amorphous In-Ga-Zn-O (In:Ga:Zn = 2:2:1), O atom (bonded to 3 In and 1 Zn at 1.97 to 2.30 Å), quenched sample no. 7, free of defects by r2SCAN meta-GGA (remark: such values missed their lab check; a learned potential made the glass) => ¹⁷O QCC (C_Q) -2.71 MHz, electric-field-gradient (EFG) asymmetry η 0.10
clean (111) surface of copper, reaction [C6H4S]H* + RuO4 → [C6H4S]ORuO2(OH)* at a full inhibitor layer of benzenethiol (bound by PhSH → C6H5S* + ½ H2; 5.4 per nm²), surface cell area 1.48 nm², p = 10 Pa by transition-state theory on optB88-vdW//r²SCAN+rVV10 (remark: not checked against measurements; the adsorbed precursor is ionized, so this holds only at about one per cell; with estimated vibrations) => Arrhenius activation energy at 250 °C, relative to the adsorbed state 0.89 eV, log10 of the first-order rate constant for reaction of the adsorbed species, in s⁻¹, at 250 °C 3.0
amorphous In-Ga-Zn-O (In:Ga:Zn = 2:1:1), O atom (bonded to 2 Ga and 1 Zn; to 1 In, 2 Ga and 1 Zn without the defect; 2.75 Å from the defect) at an O vacancy holding one H (charge +1; as H on metal; the missing O was bonded to 2 Ga and 1 Zn; nearest metals Ga at 1.9 Å, Zn at 1.9 Å, Ga at 2.4 Å, Ga at 2.4 Å and Ga at 3.4 Å) by r2SCAN meta-GGA (remark: not checked against measurements; a learned potential made the glass; without the cell's charged background, about 0.2 eV higher per unit of positive charge; with the core hole its sign may differ) => O 1s BE shift (initial state only) vs. mean O BE of the defect-free film 0.90 eV, initial-state ΔBE(O 1s) vs. the same atom without the defect 0.30 eV
gas-phase ion-pair formation e⁻ + ReO(OMe) → Re(OMe)⁺ + O⁻ + e⁻ by CCSD(T)//ωB97X-D3(BJ) (remark: not checked against measurements; some of this molecule's thresholds have a large triples correction) => E_th (thermochemical, 0 K) 12.93 eV
As_Si defect 4.5 Å beneath the Mo/Si-terminated tetragonal MoSi₂(110) surface by r²SCAN+rVV10 on rescaled rev-vdW-DF2 geometries (remark: the same calculation in rev-vdW-DF2 missed its lab check on pure metals) => substitution energy of As for Si (As referenced to gas-phase AsH₃ minus 3/2 H₂, Si to solid Si) 0.20 eV
C_Si substitutional defect at the Σ11 (113) symmetric [1-10]-tilt grain boundary in fluorite NiSi₂, solute at the Si site with the most free volume, 1 atom per 0.72 nm² by r2SCAN meta-GGA (remark: not checked against measurements; the solute relaxes over 1 Å off that site) => energy change on moving the solute from a substitutional site in bulk NiSi₂ to the segregation site -1.91 eV
Pd₃Te₂ [Cmcm], r2SCAN-optimized geometry with lattice parameters a < c < b by r²SCAN + SOC + Boltzmann transport with a constant relaxation time (remark: the same calculation in r2SCAN missed its lab check on Hall coefficients for a constant mean free path; a component's sign depends on the scattering that is assumed; so anisotropic that a polycrystal's value can lie far from the mean) => ordinary low-field Hall coefficient R_H for B ∥ a at 295 K (negative for electrons) 1.11 ×10⁻¹⁰ m³/C, low-field Hall coefficient R_0 for H ∥ b at T = 295 K -0.640 ×10⁻¹⁰ m³/C, initial slope dρ_H/dB of the ordinary Hall resistivity at 295 K for B ∥ c (negative if electron-like) 1.69 ×10⁻¹⁰ m³/C, orientationally averaged weak-field ordinary Hall coefficient at 295 K 0.721 ×10⁻¹⁰ m³/C
alpha-Al₂O₃ (0001) bearing 15.3 bridging OH per nm², with 0.7 OH per nm² replaced by Br, in-plane supercell area: 1.37 nm2 by r²SCAN+rVV10 (remark: from a provisional projection) => Br-Al ICOHP (avg.), added Br attached to 1 Al -2.37 eV, ICOBI_avg (Br–Al) for added Br with 1 Br–Al bonds 0.34
a single Ag adatom at a close-packed step of W(110) by transition-state theory on PBEsol with r²SCAN+rVV10's prefactor (remark: the same calculation in r2SCAN+rVV10 missed its lab check on barriers) => adatom jump rate per path on the terrace at 25 °C 3.3e+08 s⁻¹, adatom jump rate per path on the terrace at 100 °C 1.6e+09 s⁻¹, adatom jump rate per path on the terrace at 250 °C 1e+10 s⁻¹, adatom jump rate per path on the terrace at 400 °C 2.7e+10 s⁻¹
bare Cu(111) versus amorphous HfO2 with 6.7 OH per nm², initial uptake of (cyclopentadienyl)tris(dimethylamido)hafnium after the inhibitor acetylacetone (enol) (100 Pa; a layer with a one-molecule gap in each cell wherever it stays), precursor at 10 Pa by transition-state theory on rev-vdW-DF2//r²SCAN+rVV10 (no better than guessing on published processes) (remark: this method missed its lab check on sticking probabilities; first steps on ideal surfaces, not a film's selectivity; one patch of a glass that a learned potential made; this approach missed its lab check on selectivity; uptake on Cu(111) is rough; uptake on HfO2 is rough) => log10 of the uptake rate ratio of Cu(111) to HfO₂ at 150 °C 17.8, log10 of the uptake rate ratio of Cu(111) to HfO₂ at 250 °C 14.8
Hf_W–H_ad defect pair in a free-standing trigonal-prismatic (2H) WSe₂ monolayer by HSE06 hybrid DFT (remark: the same atoms are lower as another defect; such values missed their lab check) => charge-state transition level (0/-1) referenced to the VBM 0.67 eV, charge-state transition level (0/-1) under the CBM 1.41 eV, vacuum-referenced (0/-1) charge transition level -4.81 eV
amorphous InGaO_x (In/Ga = 1/5), Ga atom (bonded to 5 O at 1.85 to 2.19 Å), quenched sample no. 1, free of defects by LAK on r²SCAN geometries (remark: such values missed their lab check; a learned potential made the glass) => ⁷¹Ga quadrupole coupling constant (C_Q) 12.6 MHz